First-principles data

r2SCAN+rVV10 gives Sb3Te6Y (P2_1/m, #11) a mean Bader charge (Y) of 1.82 e, a mean Bader charge (Sb) of 0.62 e and a mean Bader charge (Te) of -0.61 e.

r2SCAN+U predicts that Fe4H3O15P3 (C2/c, #15) has a mean Bader charge (Fe) of 2.03 e, a mean Bader charge (H) of 0.62 e, a mean Bader charge (P) of 3.91 e and a mean Bader charge (O) of -1.45 e.

DFT-r2SCAN predicts that NbO4Zr (C2/m, #12) has a mean Bader charge (Zr) of 2.63 e, a mean Bader charge (Nb) of 2.47 e and a mean Bader charge (O) of -1.28 e.

DFT-r2SCAN gives B2W3 (P4/mbm, #127) a mean Bader charge (W) of 0.67 e and a mean Bader charge (B) of -1.00 e.

r2SCAN+U predicts that bismuth ferrite (Pm, #6) has a mean Bader charge (Bi) of 1.94 e, a mean Bader charge (Fe) of 1.86 e and a mean Bader charge (O) of -1.27 e.

r2SCAN+rVV10 predicts that Bi2Na8Se (Immm, #71) has a mean Bader charge (Na) of 0.78 e, a mean Bader charge (Bi) of -2.26 e and a mean Bader charge (Se) of -1.74 e.

DFT-r2SCAN predicts that CLa4O3 (P2/c, #13) has a mean Bader charge (La) of 1.62 e, a mean Bader charge (C) of -2.07 e and a mean Bader charge (O) of -1.47 e.

DFT-r2SCAN gives ytterbium rhodium silicide (I4/mmm, #139) a mean Bader charge (Yb) of 1.51 e, a mean Bader charge (Rh) of -1.06 e and a mean Bader charge (Si) of 0.30 e.

r2SCAN+U predicts that CsO8S2V (P-3, #147) has a mean Bader charge (Cs) of 0.93 e, a mean Bader charge (V) of 2.09 e, a mean Bader charge (S) of 4.11 e and a mean Bader charge (O) of -1.40 e.

DFT-r2SCAN gives K2O6PaSb (P4/mmm, #123) a mean Bader charge (K) of 0.84 e, a mean Bader charge (Pa) of 2.98 e, a mean Bader charge (Sb) of 3.04 e and a mean Bader charge (O) of -1.28 e.

r2SCAN+rVV10 gives ordered RbYTe0.5Se1.5 (P3m1, #156) a mean Bader charge (Rb) of 0.78 e, a mean Bader charge (Y) of 1.95 e, a mean Bader charge (Te) of -1.30 e and a mean Bader charge (Se) of -1.39 e.

r2SCAN+rVV10 predicts that CsGeS5Ta (P-1, #2) has a mean Bader charge (Cs) of 0.84 e, a mean Bader charge (Ge) of 1.41 e, a mean Bader charge (Ta) of 2.22 e and a mean Bader charge (S) of -0.89 e.

r2SCAN+rVV10 gives F4OTeTl2 (Cmcm, #63) a mean Bader charge (Tl) of 0.88 e, a mean Bader charge (Te) of 2.57 e, a mean Bader charge (O) of -1.20 e and a mean Bader charge (F) of -0.78 e.

DFT-r2SCAN gives Ag6SeTe2 (C2/m, #12) a mean Bader charge (Ag) of 0.23 e, a mean Bader charge (Te) of -0.35 e and a mean Bader charge (Se) of -0.66 e.

DFT-r2SCAN gives F6Li2Pd (P4_2/mnm, #136) a mean Bader charge (Li) of 0.92 e, a mean Bader charge (Pd) of 1.91 e and a mean Bader charge (F) of -0.63 e.

DFT-r2SCAN gives CaO6SnY2 (R-3, #148) a mean Bader charge (Ca) of 1.57 e, a mean Bader charge (Y) of 2.21 e, a mean Bader charge (Sn) of 2.54 e and a mean Bader charge (O) of -1.42 e.